When a bilayer of GaSe-type GaInSe2 (Se-Ga-In-Se from the bottom) on ZrSe2 in AbC CbbC stacking (sites labeled bottom to top, uppercase for anions and lowercase for cations, strained to the same lattice parameter) is calculated with rev-vdW-DF2 (remark: not checked against measurements; sensitive to the choice of valence shells), the energy relative to AbC AccA stacking is 78.17 meV per unit cell and the interlayer separation measured between the facing planes of atoms is 3.692 Å.

We ran DFT-HSE06 on a Ge vacancy near the interface of SiO2 on Si0.75Ge0.25(110) strained to Si (2.6 Å into the Si0.75Ge0.25 from interface 2, at a site bonded to 4 Si) (remark: one site in one model; this method missed its lab check) and found that its isotropic 29Si hyperfine parameter at the most spin-polarized atom in charge state -1 is -400.6 MHz.

When the gas-phase ligand exchange Rh(EtCp)(CO)2 + AlH3 → RhH(CO)2 + AlH2(EtCp) is calculated with PW6B95-D3(BJ)//ωB97X-D3(BJ) (remark: not checked against measurements), the singlet TS enthalpy at 298 K with respect to the isolated reactants (step 2 of 2) is -38.7 kJ mol⁻¹.

We ran r2SCAN on HSE06 geometries on the Be_Ga–In_Ga complex in β-gallium(III) oxide (space group C2/m, monoclinic) (charge +1, spin 1, on the Ga site with 4 O at a mean 1.84 Å and the Ga site with 6 O at a mean 2.00 Å, about C1 symmetry, nucleus: In with 6 O at 2.06 to 2.26 Å, part of the defect, 2.26 Å from the atom with the most spin) (remark: the isotropic part lacks core polarization) and found that its isotropic hyperfine coupling constant a_iso for ¹¹⁵In is -43.8 MHz and its axial hyperfine parameter b for indium-115 (with A∥ = a + 2b) is -0.70 MHz.

We ran rev-vdW-DF2 on the reaction SiH4* → SiH3* + H* on Si-terminated NbSi2(10-12) precovered with 7.8 CH3O per nm² (1.53 nm² surface supercell) (remark: this method missed its lab check on clean surfaces' barriers; the surface itself rearranges; the layer rearranges into a higher form than its reference, and a lower one may exist; no saddle was found on the path) and found that its ΔE from the separately adsorbed products to the top of the proposed path is 0.43 eV and its barrier along the proposed path, relative to the gas-phase reactant is 0.36 eV.

We ran r2SCAN ΔSCF on the Ga_Ge–N_Ge complex in germanium-I (at the measured lattice, charge 0, atom: Ge with 1 N at 2.08 Å and 3 Ge at 2.50 to 2.52 Å, 2.1 Å from the defect) (remark: such values missed their lab check; one k-point can split like atoms by about 0.3 eV) and found that its Ge 2p BE shift due to initial-state effects, relative to the perfect lattice is 0.56 eV.

When the aqueous cleavage of the W-O bond of WO2(OH)-OWO2OH (a cluster model of WO3) by acid hydrolysis with H3O⁺ (2 further explicit waters, etchant at 1 mol/L, hydrolysis) is calculated with ωB97M-V/C-PCM//B3LYP-D4 (remark: this method missed its lab check; includes the metal's uptake of water; the metal may hold too few waters; forms with a further bridge, which can be much lower, were left out), the reactant-complex free energy at 25 °C, referenced to the free reactants is -34.0 kJ mol⁻¹ and the Gibbs free energy of the product complex relative to the separated reactants at 25 °C is 10.1 kJ mol⁻¹.

We ran harmonic transition-state theory on rev-vdW-DF2 on the reaction Cu(C2H5)* + H* → Cu* + C2H6* on Al/Cu-terminated θ-CuAl2(101) (remark: this method missed its lab check on barriers) and found that its log10 of the forward rate constant in s⁻¹ at 200 °C, per site at unit coverages is 2.5, its log10 of the forward rate constant in s⁻¹ at 300 °C, per site at unit coverages is 4.5, its log10 of the forward rate constant in s⁻¹ at 400 °C, per site at unit coverages is 5.8 and its log10 of the backward rate constant in site⁻¹ s⁻¹ at 300 °C and unit coverages is -0.2.

We ran HSE06 on r2SCAN geometries on an In atom (with a share of the trapped electrons; neighbours O at 2.16, 2.17 and 2.21 Å; nearest metal Zn at 2.77 Å; 1.7 Å from the defect) at an O vacancy (charge 0; the missing O was bonded to 2 In and 2 Zn; nearest metals In at 1.7 Å, Zn at 1.9 Å, Zn at 2.1 Å, In at 2.9 Å and Zn at 3.2 Å) in non-crystalline In-Zn oxide of metal composition In:Zn = 1:5 (remark: such values missed their lab check, which had only other elements; a learned potential made the glass; it may ionize in a larger cell) and found that its ¹¹⁵In NQCC (C_Q) is 356 MHz and its electric field gradient asymmetry parameter is 0.35.

When Mn on Ga's site next to a vacancy of Ga in wurtzite GaN (space group P63mc) (charge -2, spin 3/2, about Cs symmetry, nucleus: Ga with 4 N at 1.92 to 1.96 Å, 3.17 Å from the atom with the most spin, mean of 2 alike) is calculated with DD-PBE0 on HSE06 geometries (remark: may be spin-contaminated), the ⁶⁹Ga quadrupolar coupling constant CQ is 15.2 MHz and the net unpaired spin inside the atomic Voronoi polyhedron is 0.014 electrons.

We ran PBEsol on HSE06 geometries on the Al_Hf–Sn_Hf complex in monoclinic hafnia (charge 0, spin 1/2, about C1 symmetry, nucleus: Sn with 7 O at 2.03 to 2.37 Å, part of the defect, 2.28 Å from the atom with the most spin) (remark: a lower, rearranged state exists) and found that its net unpaired spin inside the atomic Voronoi polyhedron is -0.005 electrons.

When SiMe3(NMe2) adsorbed on α-cristobalite SiO2(101) with 4.9 OCH3 per nm² (coverage 0.61 × 10¹⁴ cm⁻², molecular state) is calculated with HSE06-D3//r2SCAN+rVV10 (remark: not checked against measurements; at best metastable, as a reacted form is lower in r2SCAN+rVV10), the adsorption energy E_ads (negative = exothermic) is -0.49 eV.

When a Si atom (in SiH3; bonded to 3 H, and to O of the surface) of the adsorbed product of the step SiH3(NiPr2) → SiH3* + NiPr2* on O-covered Mo(110) (0.50 ML, threefold sites, 2×1) (coverage = 0.89/nm2) is calculated with r2SCAN+rVV10 (remark: the product may have lower forms), the d(Si–H) is 1.48 Å, the Si–O bond length to the surface is 1.67 Å and the height above the topmost non-hydrogen atom of the adsorbate-free surface is 1.9 Å.

When an O atom (bonded to 3 Ga; 2.59 Å from the defect) at an O vacancy holding one H (charge -1; as H on metal; the missing O was bonded to 3 Ga; nearest metals Ga at 1.4 Å, Ga at 1.9 Å, Ga at 2.0 Å, Ga at 3.2 Å and Ga at 3.5 Å) in non-crystalline In-Ga oxide of metal composition In:Ga = 1:5 is calculated with DFT-r2SCAN (remark: not checked against measurements; a learned potential made the glass; metals trap two of the electrons, and in HSE06 such forms are almost never as stable as charge +1; without the cell's charged background, about 0.2 eV higher per unit of positive charge; with the core hole its sign may differ), the initial-state oxygen 1s core-electron binding energy minus its mean value in the film without defects is 0.50 eV and the initial-state O 1s core-level shift (CLS) from the same atom's binding energy in the pristine structure is -0.02 eV.

We ran DFT-r2SCAN on Hf segregant at the O-terminated Mo(110)/SiO2(0001) coincidence interface (SiO2 as α-quartz) (solute occupying the most open Mo site, one per 1.19 nm², surface cells matched 17:6, rotated by 4.7°, SiO2 strained -0.9% and -4.3%) (remark: not checked against measurements; an idealized interface, with no sites tried inside the SiO2; the partner has distorted) and found that its E_seg vs. substitutional solute in bulk Mo (E_seg < 0: segregation favored) is -0.17 eV.

We ran DFT-r2SCAN on a Zn atom (bonded to 4 O; 3.56 Å from the defect) at interstitial H (charge -1; as H on metal; nearest metals In at 1.8 Å, In at 2.2 Å, In at 2.8 Å, In at 3.0 Å and In at 3.3 Å) in non-crystalline In-Zn oxide of metal composition In:Zn = 5:1 (remark: not checked against measurements; a learned potential made the glass; the structure isn't a minimum in HSE06; usually not the lowest form at this charge; without the cell's charged background, about 0.2 eV higher per unit of positive charge; with the core hole its sign may differ) and found that its initial-state zinc 1s core-electron binding energy minus its mean value in the film without defects is -0.29 eV and its initial-state Zn 1s core-level shift (CLS) from the same atom's binding energy in the pristine structure is -0.13 eV.

When a Ga vacancy near the interface of amorphous Al2O3 on β-Ga2O3(-201) (interface 1, 2.3 Å deep in β-Ga2O3) is calculated with DFT-r2SCAN (remark: one site in one model; a metastable level in HSE06; includes a wider rearrangement of the stack; the same calculation in HSE06 missed its lab check), the (+1/0) charge transition level above the VBM of β-Ga2O3 is 0.96 eV.

When an O atom (bonded to 1 In, 1 Ga and 1 Zn; 2.73 Å from the defect) at an O vacancy holding one H (charge -1; as H on metal; the missing O was bonded to 1 In, 1 Ga and 1 Zn; nearest metals Ga at 1.8 Å, Zn at 2.1 Å, In at 2.6 Å, Zn at 3.0 Å and Ga at 3.2 Å) in amorphous In-Ga-Zn oxide (In:Ga:Zn = 1:2:1) is calculated with DFT-r2SCAN (remark: not checked against measurements; a learned potential made the glass; it may ionize in a larger cell; metals trap two of the electrons, and in HSE06 such forms are almost never as stable as charge +1; without the cell's charged background, about 0.2 eV higher per unit of positive charge; with the core hole its sign may differ), the initial-state oxygen 1s core-electron binding energy minus its mean value in the film without defects is 0.06 eV and the initial-state O 1s core-level shift (CLS) from the same atom's binding energy in the pristine structure is 0.10 eV.

When the reaction I(g) → I(surface) on initially clean Si(111)-(2×2) adatom–rest-atom surface after adsorption of 10.4 I atoms per nm² (surface unit cell of 1.53 nm²) is calculated with HSE06//r2SCAN+rVV10 (remark: r2SCAN+rVV10 missed its lab check on metals; a rebuilt layer, which a real surface needn't reach), the average reaction energy from zero to this coverage is -2.09 eV.

We ran DFT-HSE06 on the N_O–Ti_Hf complex in ordered Hf0.5Zr0.5O2 (space group Pc, monoclinic) (polar orthorhombic phase, Hf and Zr in alternate (001) planes, charge 0, spin 1/2, on the O site with 2 Hf and 1 Zr at a mean 2.11 Å, about C1 symmetry, nucleus: O with 2 Hf at 2.03 to 2.16 Å and 1 Zr at 2.16 Å, 2.69 Å from the atom with the most spin) (remark: this charge is never the stable one) and found that its principal component of A(¹⁷O) with the smallest absolute value is -6.09 MHz, its ¹⁷O principal hyperfine coupling constant (middle by magnitude) is -6.15 MHz, its oxygen-17 hyperfine interaction tensor eigenvalue farthest from zero is -25.6 MHz and its core spin-polarisation contribution to A_iso(¹⁷O) is 5.22 MHz.

When the cyclo-CCH2CHCHCCH2CHCH adsorption structure on Rh(100) is calculated with rev-vdW-DF2, the net atoms-in-molecules (AIM) charge of the adsorbate is -0.41 e, the work function shift on adsorption at 1 adsorbate per 1.16 nm² is -0.99 eV and the highest unscaled harmonic adsorbate frequency ω_max is 3028 1/cm.

When the Zr_Y–Zr_Y complex in cubic yttria (charge -1, spin 1/2, on the Y site with 6 O at a mean 2.28 Å and the Y site with 6 O at a mean 2.28 Å, about C1 symmetry, nucleus: Zr with 6 O at 2.16 to 2.26 Å, part of the defect and with the most spin) is calculated with DFT-HSE06 (remark: not checked against measurements), the CQ(⁹¹Zr) is -33.0 MHz and the asymmetry parameter η is 0.57.

We ran PBEsol with spin–orbit coupling + Landauer transport on Mo segregated to the Σ3 (111)[1-10] symmetric tilt GB in body-centred cubic W (solute in place of W, solute density per area 5.75 nm⁻²) (remark: the same calculation in r2SCAN missed its lab check on pure metals' clean boundaries; may not be converged) and found that its increase in resistance-area product over the clean boundary is 0.050 fΩ m², its resistance-area product is 1.49 fΩ m², its mean electron reflectance is 54.2 % and its Landauer conductance per unit cross-sectional area is 0.3625 ×10¹⁵ S/m².

When a Ga atom (bonded to 4 O; 3.80 Å from the defect) at an O vacancy holding one H (charge -1; as H on metal; the missing O was bonded to 1 In, 1 Ga and 1 Zn; nearest metals Ga at 1.7 Å, In at 2.0 Å, Zn at 2.2 Å, Ga at 3.2 Å and Ga at 3.7 Å) in amorphous In-Ga-Zn oxide (In:Ga:Zn = 1:4:1) is calculated with LAK on r2SCAN geometries (remark: such values missed their lab check; a learned potential made the glass; metals trap two of the electrons, and in HSE06 such forms are almost never as stable as charge +1), the NQCC C_Q for Ga-71 is 14.2 MHz.